## In2ZnHfN4 (Pm)
SCAN+rVV10 results
calculated smallest valence-to-conduction band gap at the same k-point: 0.872 eV

## tetragonal LiCuInAlSe4 (No. 82)
PET-OMat-S (machine-learned potential) results
formation energy: -0.75 eV atom⁻¹

## tetragonal Cu2AlBS4 (No. 82), (001) in-plane biaxial strain of +1.6%
SevenNet-0 (machine-learned potential) results
wavenumber of the lowest-lying optical phonon at the Brillouin zone centre (negative if imaginary): 80.15 cm^-1

## hexagonal ZrSiO4 (No. 186)
HSE results
formation energy: -3.14 eV atom⁻¹
measured: ZrSiO4 (phase not stated): formation enthalpy -2024 kJ/mol (single crystal, 298.15 K, derived from oxide decomposition equilibrium)